Formula, Symmetry, Case, Theory, Remark, Result
monoclinic WSTe, No. 8, "nanosheet, 1 monolayer", PBE+D3(BJ), doubtful, ionization potential 5.20 eV
trigonal SnGeSi, No. 156, -, DFT (LDA), -, density of states within about 0.4 eV of the Fermi level 0.101 states/eV per atom
orthorhombic ordered Ge0.5Si0.5O2, No. 65, "indium substitutional on germanium, site fraction 1/4", SCAN, doubtful: it includes the strain energy of another functional's geometry, substitution energy 3.38 eV
rhombohedral ordered AlP0.4As0.6, No. 160, "(11-20) surface plane, 6.0 Å slab", rSCAN, doubtful: it includes the strain energy of another functional's geometry, surface energy 0.96 J/m²
Ag, -, -, DFT (LDA), doubtful, density of states within about 0.2 eV of the Fermi level 0.264 states/eV per atom
ZrNiSi2, Pmn21, "(100) surface, 7.7 Å film", DFT-PBE, -, density of states within about 0.2 eV of the Fermi level 0.360 states/eV per atom
TiPt, -, "(100)-oriented slab, ≈9 Å thick, Pt → Pd substitution at the outermost Pt sites", DFT-PBEsol, -, density of states within about 0.2 eV of the Fermi level 1.258 states/eV per atom
trigonal CaAlAs, No. 156, "(11-20) surface plane, 4.0 Å slab", DFT-r2SCAN, -, ionization potential 3.84 eV
ScVSi4, -, "(110) film, about 8 Å thick (on the ordered crystal's own axes), with Mg for the outermost Sc", DFT-PBEsol, "doubtful: the cells may differ in a second way, such as a distortion that only some of them made, so their differences needn't come from the stated change", density of states within about 0.2 eV of the Fermi level 0.619 states/eV per atom
BaCP2, R-3m, "(10-10) surface, 6.0 Å film", DFT-PBE, -, electron affinity 3.16 eV
3R-MoS2, -, "nanosheet, 4-layer slab", non-SCC DFTB+LJ (tight binding), -, calculated smallest direct gap 2.197 eV
monoclinic HfSnS2Se2, No. 10, "nanosheet, 1 monolayer", PET-OMAD-S+D3(BJ) (machine-learned potential), -, cleavage energy 0.57 J/m²